According to r2SCAN+rVV10, Co5Ni (space group Cmmm) has a density of electronic states g(E) within roughly 0.2 eV on either side of the Fermi level of 0.872 states/eV per atom, a spin polarization around the Fermi energy of -69.82 % and a maximum atom-resolved spin moment of 1.962 μB. According to N12, ScPo (space group P63/mmc) has a density of electronic states g(E) within roughly 0.2 eV on either side of the Fermi level of 1.018 states/eV per atom. According to PBEsol, YNi5Al2 (space group I4/mmm) has a density of electronic states g(E) within roughly 0.2 eV on either side of the Fermi level of 0.377 states/eV per atom. At the optB88-vdW level, ordered CaAuGa1.5Al0.5 (space group Cm) (+3.6% [100] uniaxial strain) shows a density of electronic states g(E) within roughly 0.2 eV on either side of the Fermi level of 0.295 states/eV per atom. According to HSE06, ordered PtGe0.5Si0.5 (space group P4/nmm) (with the lattice vectors of Ni2GeSi) has a density of electronic states g(E) within roughly 0.2 eV on either side of the Fermi level of 0.082 states/eV per atom. At the optB88-vdW level, ZnSnGePAs (space group P1) (-1% biaxial strain in the (001) plane) shows a density of electronic states g(E) within roughly 0.2 eV on either side of the Fermi level of 0.051 states/eV per atom. According to r2SCAN+rVV10, AuIn2SnBi (space group P3m1) (+3% (0001) biaxial strain, out-of-plane dimension fixed) has a density of electronic states g(E) within roughly 0.2 eV on either side of the Fermi level of 0.467 states/eV per atom. At the PBEsol level, CoPdS3 (space group R3c) shows a density of electronic states g(E) within roughly 0.2 eV on either side of the Fermi level of 0.663 states/eV per atom. According to LDA, TiRuRhAl (space group F-43m) (+1.2% biaxial strain in the (110) plane) has a density of electronic states g(E) within roughly 0.2 eV on either side of the Fermi level of 0.072 states/eV per atom, a strain energy per atom of 5.181 meV atom⁻¹ and an average in-plane normal stress (+ tensile, − compressive) of 5.071 GPa. According to r2SCAN+rVV10, CaYB2S6 (space group R-3) (P = 2 GPa) has a density of electronic states g(E) within roughly 0.2 eV on either side of the Fermi level of 0.692 states/eV per atom. According to MS2, CoPtNi3Al3 (space group P4mm) has a density of electronic states g(E) within roughly 0.2 eV on either side of the Fermi level of 0.571 states/eV per atom. At the HSEsol level, V2GaC (space group P63/mmc) (+2.4% biaxial strain in the (10-10) plane, other dimensions held) shows a density of electronic states g(E) within roughly 0.2 eV on either side of the Fermi level of 0.418 states/eV per atom, a strain energy per atom of 19.79 meV atom⁻¹ and an average in-plane normal stress (+ tensile, − compressive) of 10.92 GPa.